DFT results

Au2Ir2Sc5 (#64) was studied in r2SCAN meta-GGA, where its optical reflectivity R at 450 nm equals 49 %, its optical reflectivity R at 550 nm equals 50 %, its optical reflectivity R at 633 nm equals 57 % and its optical reflectivity R at 650 nm equals 58 %.
Nb11Ti (#65) was studied in r2SCAN meta-GGA, where its optical reflectivity R at 450 nm equals 56 %, its optical reflectivity R at 550 nm equals 52 %, its optical reflectivity R at 633 nm equals 55 % and its optical reflectivity R at 650 nm equals 56 %.
Within r²SCAN+U, MnIrO4 (I41md) is found to have an optical reflectivity R at 450 nm of 29 %, an optical reflectivity R at 550 nm of 27 %, an optical reflectivity R at 633 nm of 23 % and an optical reflectivity R at 650 nm of 22 %.
Sc3RhAu2 (P4/mmm) was studied in r2SCAN meta-GGA, where its optical reflectivity R at 450 nm equals 26 %, its optical reflectivity R at 550 nm equals 34 %, its optical reflectivity R at 633 nm equals 50 % and its optical reflectivity R at 650 nm equals 54 %.
Within r²SCAN+rVV10, BiAg2SrSb (#129) is found to have an optical reflectivity R at 450 nm of 46 %, an optical reflectivity R at 550 nm of 39 %, an optical reflectivity R at 633 nm of 38 % and an optical reflectivity R at 650 nm of 37 %.
Within r2SCAN meta-GGA, ZrHfSbP (#186) is found to have an optical reflectivity R at 450 nm of 42 %, an optical reflectivity R at 550 nm of 45 %, an optical reflectivity R at 633 nm of 44 % and an optical reflectivity R at 650 nm of 45 %.
Pt3Mg2Sb (#166) was studied in r2SCAN meta-GGA, where its optical reflectivity R at 450 nm equals 52 %, its optical reflectivity R at 550 nm equals 65 %, its optical reflectivity R at 633 nm equals 66 % and its optical reflectivity R at 650 nm equals 66 %.
Cu3Al (I4/mmm) was studied in r2SCAN meta-GGA, where its optical reflectivity R at 450 nm equals 50 %, its optical reflectivity R at 550 nm equals 36 %, its optical reflectivity R at 633 nm equals 87 % and its optical reflectivity R at 650 nm equals 89 %.
Hf2GeP (#194) was studied in r2SCAN meta-GGA, where its optical reflectivity R at 450 nm equals 50 %, its optical reflectivity R at 550 nm equals 53 %, its optical reflectivity R at 633 nm equals 48 % and its optical reflectivity R at 650 nm equals 47 %.
Within r2SCAN meta-GGA, LaY5S6 (C2/m) is found to have an optical reflectivity R at 450 nm of 37 %, an optical reflectivity R at 550 nm of 66 %, an optical reflectivity R at 633 nm of 81 % and an optical reflectivity R at 650 nm of 83 %.
Within r2SCAN meta-GGA, Ta2Nb2C3 (C2/m) is found to have an optical reflectivity R at 450 nm of 52 %, an optical reflectivity R at 550 nm of 50 %, an optical reflectivity R at 633 nm of 54 % and an optical reflectivity R at 650 nm of 55 %.
ReDy2C2 (#62) was studied in r2SCAN meta-GGA, where its optical reflectivity R at 450 nm equals 43 %, its optical reflectivity R at 550 nm equals 41 %, its optical reflectivity R at 633 nm equals 42 % and its optical reflectivity R at 650 nm equals 43 %.